Simulation summary

cobalt (P63/mmc), cleavage along a (0001) plane doped with V at Co sites, 4.78 V atoms/nm² (1 per 4 primitive surface cells), charge-neutral supercell, cleaved between atomic layers 1.98 Å apart by RPBE on rescaled PBEsol geometries (remark: the same calculation in PBEsol missed its lab check) -> change in the relaxed work of separation per V atom (its segregation energy from the crystal to the new surface, negative if it embrittles) 0.17 eV, relative change in the relaxed work of separation (from the pure crystal's) 3.3 %